According to r²SCAN, Dy2Co3Si5 in No. 72 has a plasma frequency of 2.72 eV, a rms Fermi velocity of 3.03 ×10⁵ m/s, a resistivity times mean free path of 21.9 ×10⁻¹⁶ Ω m², a lowest plasma frequency of 2.40 eV, a highest plasma frequency of 3.03 eV and a resistivity times mean free path along best axis of 18.7 ×10⁻¹⁶ Ω m². At the r²SCAN level, YMnFe4 in No. 216 shows a plasma frequency of 3.48 eV, a rms Fermi velocity of 2.35 ×10⁵ m/s, a resistivity times mean free path of 12.7 ×10⁻¹⁶ Ω m² and a spin polarisation of current of 26 %. At the r²SCAN level, Sr6Rh2Ag in P-31m shows a plasma frequency of 2.19 eV, a rms Fermi velocity of 3.47 ×10⁵ m/s, a resistivity times mean free path of 38.0 ×10⁻¹⁶ Ω m², a lowest plasma frequency of 2.07 eV, a highest plasma frequency of 2.25 eV and a resistivity times mean free path along best axis of 36.8 ×10⁻¹⁶ Ω m². At the r²SCAN level, Cs2Tl3Pb in No. 15 shows a plasma frequency of 3.23 eV, a rms Fermi velocity of 6.88 ×10⁵ m/s, a resistivity times mean free path of 34.0 ×10⁻¹⁶ Ω m², a lowest plasma frequency of 0.43 eV, a highest plasma frequency of 5.54 eV and a resistivity times mean free path along best axis of 11.7 ×10⁻¹⁶ Ω m². At the r²SCAN level, Pd6In2Te in No. 189 shows a plasma frequency of 3.88 eV, a rms Fermi velocity of 6.49 ×10⁵ m/s, a resistivity times mean free path of 22.7 ×10⁻¹⁶ Ω m², a lowest plasma frequency of 3.84 eV, a highest plasma frequency of 3.90 eV and a resistivity times mean free path along best axis of 22.4 ×10⁻¹⁶ Ω m². According to r²SCAN, Sr3Ag4Sn7 in No. 12 has a plasma frequency of 3.67 eV, a rms Fermi velocity of 6.43 ×10⁵ m/s, a resistivity times mean free path of 25.2 ×10⁻¹⁶ Ω m², a lowest plasma frequency of 2.71 eV, a highest plasma frequency of 4.25 eV and a resistivity times mean free path along best axis of 19.2 ×10⁻¹⁶ Ω m². According to r²SCAN, SrPd5As2 in No. 71 has a plasma frequency of 3.27 eV, a rms Fermi velocity of 3.25 ×10⁵ m/s, a resistivity times mean free path of 16.8 ×10⁻¹⁶ Ω m², a lowest plasma frequency of 2.96 eV, a highest plasma frequency of 3.65 eV and a resistivity times mean free path along best axis of 14.4 ×10⁻¹⁶ Ω m². According to r²SCAN, YMnSi2 in No. 62 has a plasma frequency of 2.04 eV, a rms Fermi velocity of 2.12 ×10⁵ m/s, a resistivity times mean free path of 27.9 ×10⁻¹⁶ Ω m², a lowest plasma frequency of 1.90 eV, a highest plasma frequency of 2.16 eV and a resistivity times mean free path along best axis of 25.4 ×10⁻¹⁶ Ω m². At the r²SCAN level, Ba3MgGa3 in P63/mmc shows a plasma frequency of 1.62 eV, a rms Fermi velocity of 2.77 ×10⁵ m/s, a resistivity times mean free path of 57.0 ×10⁻¹⁶ Ω m², a lowest plasma frequency of 1.46 eV, a highest plasma frequency of 1.90 eV and a resistivity times mean free path along best axis of 41.1 ×10⁻¹⁶ Ω m². At the r²SCAN level, Y2RuPtC in No. 123 shows a plasma frequency of 4.78 eV, a rms Fermi velocity of 6.10 ×10⁵ m/s, a resistivity times mean free path of 13.9 ×10⁻¹⁶ Ω m², a lowest plasma frequency of 3.14 eV, a highest plasma frequency of 7.00 eV and a resistivity times mean free path along best axis of 6.83 ×10⁻¹⁶ Ω m². At the r²SCAN level, Hf3Pd2Zn4 in No. 12 shows a plasma frequency of 4.04 eV, a rms Fermi velocity of 4.54 ×10⁵ m/s, a resistivity times mean free path of 14.8 ×10⁻¹⁶ Ω m², a lowest plasma frequency of 3.28 eV, a highest plasma frequency of 5.23 eV and a resistivity times mean free path along best axis of 9.20 ×10⁻¹⁶ Ω m². At the r²SCAN level, Au3ZnGa2 in No. 59 shows a plasma frequency of 5.87 eV, a rms Fermi velocity of 10.9 ×10⁵ m/s, a resistivity times mean free path of 16.4 ×10⁻¹⁶ Ω m², a lowest plasma frequency of 5.76 eV, a highest plasma frequency of 5.94 eV and a resistivity times mean free path along best axis of 15.6 ×10⁻¹⁶ Ω m². At the r²SCAN level, Mg5Rh2AgBi2 in No. 127 shows a plasma frequency of 4.38 eV, a rms Fermi velocity of 6.38 ×10⁵ m/s, a resistivity times mean free path of 18.1 ×10⁻¹⁶ Ω m², a lowest plasma frequency of 3.86 eV, a highest plasma frequency of 5.28 eV and a resistivity times mean free path along best axis of 14.0 ×10⁻¹⁶ Ω m². At the r²SCAN level, RuPdGa2 in No. 225 shows a plasma frequency of 5.35 eV, a rms Fermi velocity of 6.06 ×10⁵ m/s and a resistivity times mean free path of 12.5 ×10⁻¹⁶ Ω m². At the r²SCAN level, Ba6Bi6O17 in No. 71 shows a plasma frequency of 1.80 eV, a rms Fermi velocity of 4.34 ×10⁵ m/s, a resistivity times mean free path of 74.9 ×10⁻¹⁶ Ω m², a lowest plasma frequency of 1.20 eV, a highest plasma frequency of 2.35 eV and a resistivity times mean free path along best axis of 52.1 ×10⁻¹⁶ Ω m². According to r²SCAN, Ag6Se2F in No. 12 has a plasma frequency of 2.30 eV, a rms Fermi velocity of 4.84 ×10⁵ m/s, a resistivity times mean free path of 47.4 ×10⁻¹⁶ Ω m², a lowest plasma frequency of 1.63 eV, a highest plasma frequency of 2.77 eV and a resistivity times mean free path along best axis of 32.8 ×10⁻¹⁶ Ω m².